BaCoF5 in P212121 by r2SCAN+U → single-crystal elastic constant C44 22.4 GPa, single-crystal elastic constant C55 26.5 GPa, single-crystal elastic constant C66 37.1 GPa
BaFe(SO4)2 in P-1 by r2SCAN+U → single-crystal elastic constant C24 2.2 GPa, single-crystal elastic constant C25 -0.9 GPa, single-crystal elastic constant C26 0.7 GPa, single-crystal elastic constant C34 -0.9 GPa, single-crystal elastic constant C35 -0.3 GPa, single-crystal elastic constant C36 -0.2 GPa
O$_{7}$P$_{2}$Ta in P2$_{1}$, monoclinic by r2SCAN → single-crystal elastic constant C44 76.8 GPa, single-crystal elastic constant C55 29.0 GPa, single-crystal elastic constant C66 68.2 GPa, single-crystal elastic constant C15 -29.9 GPa, single-crystal elastic constant C25 -37.7 GPa, single-crystal elastic constant C35 -24.0 GPa
Mg6Rh2Cu in P42/mnm by r2SCAN → single-crystal elastic constant C11 131 GPa, single-crystal elastic constant C12 38.4 GPa, single-crystal elastic constant C13 60.5 GPa, single-crystal elastic constant C33 116 GPa, single-crystal elastic constant C44 48.6 GPa, single-crystal elastic constant C66 5.9 GPa
Co$_{2}$Te$_{2}$Y$_{5}$ in Cmcm, orthorhombic by r2SCAN+rVV10 → single-crystal elastic constant C11 118 GPa, single-crystal elastic constant C12 46.3 GPa, single-crystal elastic constant C13 33.1 GPa, single-crystal elastic constant C22 100 GPa, single-crystal elastic constant C23 44.6 GPa, single-crystal elastic constant C33 127 GPa
Au$_{2}$FeInO$_{6}$ in C2/c, monoclinic by r2SCAN+U → single-crystal elastic constant C11 383 GPa, single-crystal elastic constant C12 142 GPa, single-crystal elastic constant C13 143 GPa, single-crystal elastic constant C22 285 GPa, single-crystal elastic constant C23 127 GPa, single-crystal elastic constant C33 173 GPa
Sr5Sb2OS in P4/mmm by r2SCAN+rVV10 → single-crystal elastic constant C11 94.4 GPa, single-crystal elastic constant C12 19.7 GPa, single-crystal elastic constant C13 23.6 GPa, single-crystal elastic constant C33 94.7 GPa, single-crystal elastic constant C44 26.6 GPa, single-crystal elastic constant C66 31.6 GPa
C$_{10}$H$_{8}$Br$_{2}$HgN$_{2}$S$_{2}$ in C2/c, monoclinic by r2SCAN+rVV10 → single-crystal elastic constant C11 26.0 GPa, single-crystal elastic constant C12 4.1 GPa, single-crystal elastic constant C13 4.0 GPa, single-crystal elastic constant C22 14.3 GPa, single-crystal elastic constant C23 12.0 GPa, single-crystal elastic constant C33 20.6 GPa
Sc$_{7}$Te in Cmcm, orthorhombic by r2SCAN → single-crystal elastic constant C44 38.5 GPa, single-crystal elastic constant C55 51.6 GPa, single-crystal elastic constant C66 38.5 GPa
Rh3In2S2 in R-3m by r2SCAN → single-crystal elastic constant C11 210 GPa, single-crystal elastic constant C12 78.3 GPa, single-crystal elastic constant C13 66.2 GPa, single-crystal elastic constant C33 172 GPa, single-crystal elastic constant C44 47.6 GPa, single-crystal elastic constant C14 -9.8 GPa
CoFe$_{3}$Si$_{4}$ in R3, rhombohedral by r2SCAN → single-crystal elastic constant C11 386 GPa, single-crystal elastic constant C12 158 GPa, single-crystal elastic constant C13 128 GPa, single-crystal elastic constant C33 415 GPa, single-crystal elastic constant C44 126 GPa, single-crystal elastic constant C14 -29.0 GPa
Al$_{3}$Mg in Pm-3m, cubic by r2SCAN → single-crystal elastic constant C11 124 GPa, single-crystal elastic constant C12 50.6 GPa, single-crystal elastic constant C44 48.7 GPa
C$_{3}$Ti$_{2}$W in C2/m, monoclinic by r2SCAN → single-crystal elastic constant C11 603 GPa, single-crystal elastic constant C12 146 GPa, single-crystal elastic constant C13 170 GPa, single-crystal elastic constant C22 601 GPa, single-crystal elastic constant C23 173 GPa, single-crystal elastic constant C33 572 GPa
La$_{2}$P$_{4}$Si in P2$_{1}$/m, monoclinic by r2SCAN → single-crystal elastic constant C44 36.2 GPa, single-crystal elastic constant C55 42.9 GPa, single-crystal elastic constant C66 24.0 GPa, single-crystal elastic constant C15 -17.2 GPa, single-crystal elastic constant C25 2.2 GPa, single-crystal elastic constant C35 -3.6 GPa
B$_{4}$Fe$_{2}$IrRh$_{2}$Y$_{2}$ in Fmmm, orthorhombic by r2SCAN → single-crystal elastic constant C11 395 GPa, single-crystal elastic constant C12 126 GPa, single-crystal elastic constant C13 131 GPa, single-crystal elastic constant C22 332 GPa, single-crystal elastic constant C23 132 GPa, single-crystal elastic constant C33 362 GPa
Sr3Mg2Ag4 in C2/m by r2SCAN → single-crystal elastic constant C11 44.6 GPa, single-crystal elastic constant C12 34.9 GPa, single-crystal elastic constant C13 23.3 GPa, single-crystal elastic constant C22 58.7 GPa, single-crystal elastic constant C23 26.3 GPa, single-crystal elastic constant C33 56.5 GPa